First-principles data

According to r2SCAN+SOC, free holes in PdCuRbSe₅ (No. 11) (remark: The undoped crystal's own electrons and holes change the coefficient by 10 μV/K or more up to 10¹⁸ per cm³ at 900 K, and the second set's often at heavier doping and lower temperature too. Those values hang on the gap, and on giving electrons and holes the same relaxation time. r2SCAN usually makes a gap too narrow. HSE06 gives these bands a gap of 1.75 eV) has a Seebeck coefficient α for a doping density of 1e+18/cm³ at 300 K of 625 μV K⁻¹, a Seebeck coefficient α for a doping density of 1e+19/cm³ at 300 K of 428 μV K⁻¹, a Seebeck coefficient α for a doping density of 1e+20/cm³ at 300 K of 240 μV K⁻¹ and a Seebeck coefficient α for a doping density of 1e+21/cm³ at 300 K of 83 μV K⁻¹.